## a-InGaZnO4, nearest metal to an H on metal at an O vacancy holding two H (charge +2)
r²SCAN ΔSCF results
remark: not checked against measurements; a learned potential made the glass; without the cell's charged background, about 0.2 eV higher per unit of positive charge; some sites aren't minima in HSE06
average In 3d binding energy shift for 4 sites occupied by In, with respect to the In average in the defect-free film: 0.28 eV
In 3d BE shift vs. the defect-free film's In mean (lowest of 4 In sites): 0.03 eV
E_b(In 3d, highest of 4 In sites) − E_b(In 3d, defect-free film mean): 0.52 eV

## dried amorphous SiO2 surface exposing strained Si sites (free OH density 1.4 nm⁻²), reaction Ru(tmm)(CO)3 → Ru(tmm)(CO)2* + CO (Ru(tmm)(CO)3 = tricarbonyl(trimethylenemethane)ruthenium), 1.45 nm² supercell
r²SCAN+rVV10 results
remark: this method missed its lab check on barriers; a lower path may exist; one patch of a glass that a learned potential made; the slab has a lower form
reaction barrier from the adsorbed state: 1.85 eV
transition-state energy referenced to the reactants at infinite separation: 1.14 eV